Computed values

Compound & Case & Method & Remark & Lower bound on the base-10 logarithm of the uptake rate on W(110) relative to Si$_3$N$_4$ at 350 °C & Upper bound on log10 of the uptake-rate ratio, W(110) to Si$_3$N$_4$, at 350 °C \\
\hline
pristine W(110) compared with an amorphous Si$_3$N$_4$ surface carrying 4.3 NH$_2$ and 4.3 NH groups per nm² & initial uptake of HfCl4 after the inhibitor 2,2,6,6-tetramethyl-3,5-heptanedione (enol) (100 Pa; a full layer wherever it stays), precursor pressure of 10 Pa & transition-state theory on rev-vdW-DF2//r2SCAN+rVV10 (no better than guessing on published processes) & this method missed its lab check on sticking probabilities; first steps on ideal surfaces, not a film's selectivity; one patch of a glass that a learned potential made; the limits are for a further step that takes 1 s or no time; the slab has a lower form; this approach missed its lab check on selectivity; uptake on Si3N4 may be too high; uptake on W(110) is rough & -9.6 & -8.4 \\